We ran DFT-PBEsol on orthorhombic niobium boride (Nb3B4) (Immm) and found that its density is 7.42 g/cm³, its energy above competing phases is -5 meV/atom and its states at Fermi level is 0.29 per eV per atom. Experiment gives it a density of 7.3 g/cm³.
When tetragonal intermetallic MnFe3(103) (P4/mmm) is calculated with DFT (r2SCAN), the surface energy is 2.30 J/m².